Calculated properties

## fcc lead, mu star: 0.09
isotropic Eliashberg theory in PBEsol with spin-orbit coupling results
superconducting temperature by isotropic Eliashberg theory with spin-orbit coupling: 7.9 K
superconducting gap with spin-orbit coupling: 1.58 meV